Within DFT-PBEsol, rhombohedral NbBSi$_2$ (R3m) (+3% isotropic strain within the (0001) plane) is found to have a strain perpendicular to the (0001) plane of -2.326 %. Within DFT-PBEsol, WTi3C4 (R-3m) (-2% biaxial strain in the (0001) plane) is found to have a strain perpendicular to the (0001) plane of 1.293 %. rhombohedral Pb$_3$CdSSe$_3$ (R3m) (+1% isotropic strain within the (0001) plane) was studied in DFT-PBEsol, where its strain perpendicular to the (0001) plane equals -1.141 %. Within PBE+D3(BJ), trigonal WMo$_3$S$_7$Te (P3m1) (+1% isotropic strain within the (0001) plane) is found to have a strain perpendicular to the (0001) plane of -0.328 %.